crystal & system & functional & remark & E$_f$ per adsorbate at 10.3 nm⁻² (average, referenced to Br$_2$(g)) [eV] \\
\hline
layer of Br adatoms on ScSi(010) with Sc/Si termination (c < a < b setting) & surface cell area 1.16 nm² & optB88-vdW//rev-vdW-DF2 & not checked against measurements; the surface itself rearranges; at best metastable in rev-vdW-DF2; the program warned about an electronic state & -2.03 \\